First-principles data

(0001)-oriented PdRu2 surface in P-3m1, trigonal, sites: 1; RPA, on RPBE's structures; OH adsorption energy (RPA) 0.67 eV